According to r2SCAN, Sr2IO6 in P4/mnc has a minimum iodine–oxygen bond distance d_min of 1.86 angstrom and a minimum strontium–oxygen bond distance d_min of 2.61 angstrom.